Calculated properties

r²SCAN gives interstitial H in amorphous InGaZnO4 of low density (5.24 g/cm³) (mean over sites) (remark: a learned potential made the glass; not checked against measurements; leaves out levels buried in the valence band, so may be too shallow; some of its traps are shallow in r2SCAN, and may ionise in a larger cell) a filled Kohn-Sham defect level relative to the conduction band minimum (charge -1, as a hydroxyl beside two trapped electrons) of -0.55 eV.